Cr at the Cu/TaN coincidence phase boundary, (111) plane of Cu against the N-terminated (0001) plane of WC-type TaN, one solute atom per 0.66 nm², matched at 4:3 surface cells, rotated by 30°, TaN strained by -0.6% and -0.6% by DFT (PBEsol) (remark: not checked against measurements; an idealized interface, with no sites tried inside the TaN; the two sides sheared, so it depends on the coverage) -> solute segregation energy to the lowest-energy site from a substitutional site in bulk Cu (negative if bound) -1.56 eV
W at the Cu/TiN coincidence phase boundary with (111) planes facing each other and Ti-terminated TiN, one solute atom per 0.66 nm², matched at 4:3 surface cells, rotated by 30°, TiN strained by -2.4% and -2.4% by DFT (r2SCAN) (remark: not checked against measurements; an idealized interface, with no sites tried inside the TiN) -> solute segregation energy to the lowest-energy site from a substitutional site in bulk Cu (negative if bound) -0.94 eV
nickel impurity at the CSL Σ9 (114)[1-10] symmetric tilt boundary in fcc copper, substituting for Cu 3.6 Å from the boundary plane, one solute atom per 1.08 nm² by DFT (r2SCAN) (remark: this method missed its lab check) -> energy of the segregated solute minus that of the solute on a substitutional site in bulk Cu 0.03 eV